Q: What does PBE0 give for Hf7HgSrO16 in No. 146?
A: The computed band gap is 4.43 eV.

Q: What does GW (G₀W₀@r2SCAN) give for GaInTe3 in No. 9 (start: r²SCAN)?
A: The computed band gap is 1.62 eV.